Within DFT-r2SCAN, polar orthorhombic (Pca21) ZrO2 with Y on 12.5% of the cation sites and F on 6.25% of the anion sites (stress-free, one quasi-random Zr28Y4O60F4 cell, uniform polarization reversal through the tetragonal structure) (remark: the same calculation in r2SCAN+rVV10 missed its lab check; the tetragonal structure is distorted; real films switch at far lower fields) is found to have an ideal coercive field from the steepest point of the switching energy profile, forward of 13.4 MV/cm and an E<sub>c</sub>,int from the path's maximum slope, backward direction of 8.5 MV/cm.
Within DFT-PBEsol, the polar o-phase of Hf<sub>0.5</sub>Zr<sub>0.5</sub>O<sub>2</sub> (Pca2₁) ((111) film, +2% biaxial strain, Hf<sub>16</sub>Zr<sub>16</sub>O<sub>64</sub> SQS cell, homogeneous polarization switching via the tetragonal phase) (remark: the same calculation in r2SCAN+rVV10 missed its lab check; real films switch at far lower fields) is found to have an ideal coercive field from the steepest point of the switching energy profile, forward of 11.0 MV/cm and an E<sub>c</sub>,int from the path's maximum slope, backward direction of 10.6 MV/cm.
the polar o-phase of ZrO<sub>2</sub> (Pca2₁) ((111) orientation, -2% biaxial strain, uniform P reversal, SA pathway (O across the cation planes) via Pbcm) was studied in DFT (LDA) (remark: the same calculation in r2SCAN+rVV10 missed its lab check; real films switch at far lower fields), where its ideal coercive field from the steepest point of the switching energy profile, forward equals 13.4 MV/cm and its E<sub>c</sub>,int from the path's maximum slope, backward direction equals 13.4 MV/cm.
La,Al-codoped polar orthorhombic (Pca2_1) HfO<sub>2</sub> with La on 3.12% and Al on 3.12% of the cation sites and compensating vacancies on 1.56% of the O sites (σ = 0, one Hf<sub>30</sub>LaAlO<sub>63</sub> SQS supercell, coherent polarization reversal with polar/spacer layer exchange) was studied in r²SCAN+rVV10 (remark: this method missed its lab check; another path to the same state is lower; real films switch at far lower fields), where its ideal coercive field from the steepest point of the switching energy profile, forward equals 13.4 MV/cm and its E<sub>c</sub>,int from the path's maximum slope, backward direction equals 13.9 MV/cm.
polar orthorhombic (Pca21) HfO<sub>2</sub> with Mg on 3.12% of the cation sites and compensating vacancies on 1.56% of the O sites (biaxially strained (-3%) (001) film, single Hf<sub>31</sub>MgO<sub>63</sub> SQS, coherent polarization reversal, O-crossing path through Pbcm (cation planes traversed)) was studied in DFT-r2SCAN (remark: the same calculation in r2SCAN+rVV10 missed its lab check; real films switch at far lower fields), where its ideal coercive field from the steepest point of the switching energy profile, forward equals 20.8 MV/cm and its E<sub>c</sub>,int from the path's maximum slope, backward direction equals 20.2 MV/cm.
polar orthorhombic (Pca21) Hf<sub>0.5</sub>Zr<sub>0.5</sub>O<sub>2</sub> with Gd on 6.25% of the cation sites and compensating vacancies on 1.56% of the O sites ((111) film, +2% biaxial strain, Hf<sub>15</sub>Zr<sub>15</sub>Gd<sub>2</sub>O<sub>63</sub> SQS cell, homogeneous polarization switching via the tetragonal phase) was studied in DFT-r2SCAN (remark: the same calculation in r2SCAN+rVV10 missed its lab check; the tetragonal structure is distorted; real films switch at far lower fields), where its ideal coercive field from the steepest point of the switching energy profile, forward equals 12.5 MV/cm and its E<sub>c</sub>,int from the path's maximum slope, backward direction equals 5.8 MV/cm.
Within DFT (LDA), polar orthorhombic (Pca21) ZrO2 with Te on 12.5% of the cation sites (stress-free, one quasi-random Zr28Te4O64 cell, uniform polarization reversal through the tetragonal structure) (remark: the same calculation in r2SCAN+rVV10 missed its lab check; the tetragonal structure is distorted; real films switch at far lower fields) is found to have an ideal coercive field from the steepest point of the switching energy profile, forward of 27.2 MV/cm and an E<sub>c</sub>,int from the path's maximum slope, backward direction of 19.8 MV/cm.
polar orthorhombic (Pca21) HfO<sub>2</sub> with V on 3.12% of the cation sites and N on 1.56% of the anion sites (zero stress, single Hf<sub>31</sub>VO<sub>63</sub>N SQS, homogeneous polarization switching via the tetragonal phase) was studied in DFT-PBEsol (remark: the same calculation in r2SCAN+rVV10 missed its lab check; the tetragonal structure is distorted; real films switch at far lower fields), where its ideal coercive field from the steepest point of the switching energy profile, forward equals 19.6 MV/cm and its E<sub>c</sub>,int from the path's maximum slope, backward direction equals 20.4 MV/cm.